| Crystal | Case | Theory | Remark | Reactive adsorption energy from the gas (negative if exothermic) [eV] |
|---|---|---|---|---|
| hexafluoroacetylacetone (enol) adsorbed on Si0.5Ge0.5(100)-(2×1), with one H on each dimer atom | coverage 0.82 per nm², reacted: C5H3O2F6 (with H from the surface, on Si) | rev-vdW-DF2//r²SCAN+rVV10 | not checked against measurements; one random arrangement of the alloy; other products may be lower | -1.50 |
| HfCp(NMe2)3 adsorbed on bare rutile SnO2(110) | coverage 0.78 per nm², reacted: split into HfC9H17N2 (on O) and C2H6N (on Sn), 1 Hf-N bond opened | RPBE-D3//r²SCAN+rVV10 | not checked against measurements; depends on the slab's thickness; other products may be lower | -2.47 |
| CF₃ on α-cristobalite SiO₂(101) with 2.4 trimethylsiloxy and 2.4 OH groups per nm² | coverage 0.61 per nm², reacted: split into C2H3F2 (with CH3 from the surface, unbound) and F (on Si), 1 C-F bond opened | HSE06-D3//r²SCAN+rVV10 | not checked against measurements; one of several forms of this termination; other products may be lower | -2.14 |
| SiH4 adsorbed on W(110), with half a layer of O in threefold hollows (2×1) | coverage 0.88 per nm², reacted: split into SiH3 (on W) and H (on W), 1 Si-H bond opened | vdW-DF2 | not checked against measurements; other products may be lower | -0.39 |
| H₂O₂/RuAl(110), clean surface | coverage 1.00 per nm², reacted: split into 2 × OH (on Al and Ru), 1 O-O bond opened | vdW-DF2 | the same calculation in r2SCAN+rVV10 missed its lab check; other products may be lower | -4.95 |
| Br₂ on an unpassivated Ge(100) wafer surface, p(2×2) with buckled dimers | coverage 0.78 per nm², reacted: split into 2 × Br (on Ge), 1 Br-Br bond opened | rev-vdW-DF2//r²SCAN+rVV10 | the same calculation in r2SCAN+rVV10 missed its lab check; other products may be lower | -3.57 |
| HCl/AlN(101̄0)-(NH₂,H) with one NH₂ on every top Al and one H on every top N | coverage 1.08 per nm², reacted: split into Cl (unbound) and H (on N), 1 Cl-H bond opened | r²SCAN+rVV10 | not checked against measurements; other products may be lower | -1.53 |
| B₂H₆ on Ru(0001) precovered with 0.25 ML O in hcp sites, (2×2) cell | coverage 0.99 per nm², reacted: split into B2H5 (on Ru) and H (on Ru), 2 B-H bonds opened | rev-vdW-DF2 | not checked against measurements; other products may be lower | -1.77 |
| trisilylamine adsorbed on bare Si(100), with buckled dimers (p(2×2)) | coverage 0.85 per nm², reacted: split into Si3NH8 (on Si) and H (on Si), 1 Si-H bond opened | RPBE-D3//r²SCAN+rVV10 | the same calculation in r2SCAN+rVV10 missed its lab check; other products may be lower | -2.32 |
| F2 adsorbed on a free monolayer of h-BN | coverage 0.74 per nm², reacted: split into F (on N) and F (on B), 1 F-F bond opened | HSE06-D3//r²SCAN+rVV10 | not checked against measurements; other products may be lower | -1.52 |
| acetic acid adsorbed on bare θ-TaN(0001), ending in Ta | coverage 1.12 per nm², reacted: split into C2H3O (on Ta), O (on Ta) and H (on Ta), 1 C-O and 1 O-H bonds opened | r²SCAN+rVV10 | this method missed its lab check; the surface is metastable, as it has a lower form; other products may be lower | -7.56 |
| CF₃COOH/TiN(100), clean surface | coverage 0.86 per nm², reacted: split into C2O2F3 (on Ti) and H (on N), 1 O-H bond opened | r²SCAN+rVV10 | this method missed its lab check; other products may be lower | -2.10 |
| SiCl4 adsorbed on bare CoSi2(111), ending in a Si-Co-Si trilayer | coverage 0.91 per nm², reacted: split into SiCl2 (on Co) and 2 × Cl (on Co and Si), 2 Si-Cl bonds opened | r²SCAN+rVV10 | not checked against measurements; other products may be lower | -1.46 |
| CH₂ on an amorphous Al₂O₃ film surface with [OH] = 7.2 nm⁻² | coverage 0.90 per nm², reacted: CH3 (with H from the surface, on O) | ωB97M-V//r²SCAN+rVV10 | not checked against measurements; one small patch, and a learned potential made the glass; the surface is metastable, as it has a lower form; other products may be lower | -4.11 |
| adsorption structure of SiH₄ on bare, non-hydroxylated β-Si₃N₄(101̄0) | coverage 0.76 per nm², reacted: split into SiH3 (on N) and H (on Si), 1 Si-H bond opened | HSE06-D3//r²SCAN+rVV10 | not checked against measurements; other products may be lower | -3.82 |
| NO adsorbed on bare Ta(110) | coverage 0.81 per nm², reacted: split into N (on Ta) and O (on Ta), 1 N-O bond opened | r²SCAN+rVV10 | this method missed its lab check; other products may be lower | -9.92 |